## zinc-blende GaAs (space group F-43m), As on Ga's site next to Ga on As's site, charge -1, spin 1/2, about C3v symmetry, nucleus: Ga with 1 Ga at 2.39 Å and 3 As at 2.47 to 2.50 Å, 4.63 Å from the atom with the most spin, mean of 3 alike
PBEsol on HSE06 geometries results
remark: this charge is never the stable one; rough, as it's sensitive to the k-mesh; the isotropic part lacks core polarization
isotropic ⁶⁹Ga hyperfine coupling a: -8.55 MHz
axial ⁶⁹Ga hyperfine coupling b (A∥ = a + 2b): 0.50 MHz

## ordered Hf0.5Zr0.5O2 (space group Pc, no. 7), Mn-on-Hf substitution (Mn_{Hf}), polar orthorhombic phase, Hf and Zr in alternate (001) planes, charge 0, spin 3/2, about C1 symmetry, nucleus: O with 1 Mn at 1.90 Å, 1 Hf at 2.07 Å and 1 Zr at 2.21 Å, 1.9 Å from the atom with the most spin
PBEsol on HSE06 geometries results
isotropic ¹⁷O hyperfine coupling a: 0.15 MHz
axial ¹⁷O hyperfine coupling b (A∥ = a + 2b): 3.26 MHz
quadrupole coupling eQVzz/h of ¹⁷O: -4.29 MHz
net spin on the atom (in its Voronoi cell): 0.022 electrons

## the reaction CH2CHCH(CH2)O* → CH2CCH(CH2)O* + H* on Rh(100)
RPBE//rev-vdW-DF2 results
activation barrier from the adsorbed reactant: 0.93 eV

## the gas-phase protolysis Ta(CH3)3Cl2 + HCl → Ta(CH3)2Cl3 + CH4
r2SCAN-D4//ωB97X-D3(BJ) results
remark: the same calculation in ωB97M-V missed its lab check on transition metals' reaction enthalpies
reaction enthalpy at 298 K: -161.0 kJ/mol